Computed values

According to r2SCAN, a Zn atom (bonded to 4 O; to 3 O without the defect; 2.27 Å from the defect) at interstitial H (charge -1; as a hydroxyl; nearest metals Zn at 2.3 Å, Zn at 2.4 Å, Ga at 3.0 Å, In at 3.0 Å and Zn at 3.0 Å) in amorphous InGaZnO4 of low density (5.53 g/cm³) (remark: not checked against measurements; a learned potential made the glass; metals trap two of the electrons, and in HSE06 such forms are almost never as stable as charge +1; includes a lasting rearrangement of the glass; without the cell's charged background, about 0.2 eV higher per unit of positive charge; with the core hole its sign may differ) has a Zn 1s binding energy shift in the initial-state approximation, relative to the Zn mean in the pristine film of -0.10 eV and an initial-state contribution to the Zn 1s binding energy shift, referenced to the same atom with no defect present of -1.21 eV.

At the r2SCAN level, a Zn atom (bonded to 4 O and 1 H; to 5 O without the defect; 1.82 Å from the defect) at an O vacancy holding one H (charge +1; as H on metal; the missing O was bonded to 2 In and 2 Zn; nearest metals Zn at 1.8 Å, Zn at 2.3 Å, In at 2.5 Å, In at 2.6 Å and Zn at 2.8 Å) in a-In-Zn-O (cation ratio In:Zn = 1:3) (remark: not checked against measurements; a learned potential made the glass; without the cell's charged background, about 0.2 eV higher per unit of positive charge; with the core hole its sign may differ) shows a Zn 1s binding energy shift in the initial-state approximation, relative to the Zn mean in the pristine film of 0.46 eV and an initial-state contribution to the Zn 1s binding energy shift, referenced to the same atom with no defect present of 0.27 eV.

At the r2SCAN level, a Zn atom (bonded to 4 O; to 5 O without the defect; 3.30 Å from the defect) at an O vacancy (charge +2; the missing O was bonded to 3 In and 1 Ga; nearest metals In at 2.0 Å, In at 2.4 Å, In at 2.7 Å, Ga at 2.9 Å and In at 3.2 Å) in amorphous InGaZnO_x (In/Ga/Zn molar ratio 4/2/3) (remark: not checked against measurements; a learned potential made the glass; without the cell's charged background, about 0.2 eV higher per unit of positive charge; with the core hole its sign may differ) shows a Zn 1s binding energy shift in the initial-state approximation, relative to the Zn mean in the pristine film of -0.21 eV and an initial-state contribution to the Zn 1s binding energy shift, referenced to the same atom with no defect present of 0.01 eV.